1. an O vacancy near the interface of amorphous La2O3 on amorphous HfO2, 3.5 Å into the amorphous La2O3 from interface 2, at a site bonded to 4 La: HSE06 (remark: one site in one model; shallow levels aren't counted; a nearby site is lower; a lower state of another sort isn't counted; includes a wider rearrangement of the stack; a lower structure may be missing) stable charge with the Fermi level at the VBM of amorphous La2O3 2 e, stable charge with the Fermi level at the CBM of amorphous La2O3 0.00 e